[r²SCAN] LiO2 (Pbca): nearest neighbours (O–O) = 1.33 Å, nearest neighbours (Li–O) = 2.04 Å
[r²SCAN] tetragonal Ba₂CuIrO₆ (No. 139): nearest neighbours (Ir–O) = 1.93 Å, nearest neighbours (Cu–O) = 1.98 Å, nearest neighbours (Ba–O) = 2.78 Å
[r2SCAN+U] triclinic Ti₅O₈ (No. 1): nearest neighbours (Ti–O) = 1.80 Å
[r²SCAN] rhombohedral Li₄Y₃ScS₈ (No. 166): nearest neighbours (Sc–S) = 2.63 Å, nearest neighbours (Li–S) = 2.69 Å, nearest neighbours (Y–S) = 2.71 Å